| formula | space group | functional | remark | electron effective mass m* [m0] |
|---|---|---|---|---|
| tetragonal Sr2PdH4 | I4/mmm, #139 | LMBJ | - | 0.49 |
| rhombohedral ZnLa2SiO6 | R-3, #148 | EV93 | doubtful | 3.33 |
| orthorhombic ordered Sc0.625Ga0.375N | Pmmm, #47 | DFT-r2SCAN | - | 0.32 |
| orthorhombic Cd3SeSTe | C222_1, #20 | r²SCAN+D4 | - | 0.11 |